Calculations on LiCaMgSiN3 (C2/m, monoclinic) with r2SCAN yield an electrons per atom (filled shells, Si 3p) of 1.1, a band centre from the valence band top (filled shells, Si 3p) of -4.13 eV, an electrons per atom (filled shells, N 2p) of 4.8 and a band centre from the valence band top (filled shells, N 2p) of -2.45 eV.

With r2SCAN, we obtain for Sr5Cu4 (P63/mcm) a resistivity times mean free path along worst axis of 35.7 ×10⁻¹⁶ Ω m².

With r2SCAN+U, we obtain for cerium orthotantalate (I4_1/a, tetragonal) an effective density of valence states at 300 K of 7e+20 per cm³, a distance to the next valence band of its spin of 0.00 eV and a distance to the valence top of the other spin of 2.99 eV.

With r2SCAN+rVV10, we obtain for C24H20BrNO3 (P1, triclinic) an energy above hull of 223 meV/atom, a cohesive energy of 5.14 eV/atom and a density of 1.53 g/cm³.

With r2SCAN, we obtain for PrZn2 (Imma, orthorhombic) a nearest neighbours (Zn–Zn) of 2.61 Å and a nearest neighbours (Pr–Zn) of 3.11 Å.

With r2SCAN, we obtain for Y2Pt3ZnGa4 (P-4m2) a reflectance (450 nm) of 40 %, a reflectance (550 nm) of 56 %, a reflectance (633 nm) of 64 % and a reflectance (650 nm) of 64 %.

With r2SCAN, we obtain for Sr2MgReN4 (P2_1/m, monoclinic) a plasma frequency of 0.29 eV, a rms Fermi velocity of 0.80 ×10⁵ m/s, a resistivity times mean free path of 492 ×10⁻¹⁶ Ω m², a lowest plasma frequency of 0.28 eV, a highest plasma frequency of 0.31 eV and a resistivity times mean free path along best axis of 449 ×10⁻¹⁶ Ω m².

With r2SCAN, we obtain for Ca4ZrTa3N8 (R-3m, rhombohedral) a mean Bader charge (Ca) of 1.38 e, a mean Bader charge (Zr) of 2.21 e, a mean Bader charge (Ta) of 2.34 e and a mean Bader charge (N) of -1.84 e.

Calculations on Rh2TiIn (Fm-3m) with r2SCAN yield an energy of formation of -0.74 eV/atom.

With r2SCAN, we obtain for Na4UO5 (I4/m, tetragonal) an elastic constant (C16) of -5.7 GPa.

With r2SCAN+U, we obtain for KNiAl2(PO4)3·2H2O (C2/c) an elastic constant (C44) of 38.3 GPa, an elastic constant (C55) of 50.9 GPa, an elastic constant (C66) of 43.5 GPa, an elastic constant (C15) of -26.6 GPa, an elastic constant (C25) of 11.8 GPa and an elastic constant (C35) of -4.8 GPa.

Calculations on Sr3Ga2Sn3 (Cmcm, orthorhombic) with r2SCAN yield a states at Fermi level with spin-orbit coupling of 0.27 per eV per atom.

Calculations on SrAg2In2 (C2/m, monoclinic) with r2SCAN yield a mean Bader charge (Sr) of 1.43 e, a mean Bader charge (Ag) of -0.60 e and a mean Bader charge (In) of -0.12 e.

With r2SCAN, we obtain for Sc2PdIn (P4/mmm, tetragonal) a states at the Fermi level per eV per atom of its element (Sc 3d) of 0.76, a states at the Fermi level per eV per atom of its element (Pd 4d) of 0.22, a states at the Fermi level per eV per atom of its element (In 5s) of 0.032 and a states at the Fermi level per eV per atom of its element (In 5p) of 0.36.

Calculations on Sc4SnC2Bi (P-6m2, hexagonal) with r2SCAN yield a volume of 18.5 Å³/atom.

With r2SCAN+rVV10, we obtain for C18H11BrN3O4Re (P-1, triclinic) a mean Bader charge (Re) of 1.49 e, a mean Bader charge (C) of 0.35 e, a mean Bader charge (O) of -1.21 e, a mean Bader charge (N) of -1.31 e, a mean Bader charge (H) of 0.14 e and a mean Bader charge (Br) of -0.62 e.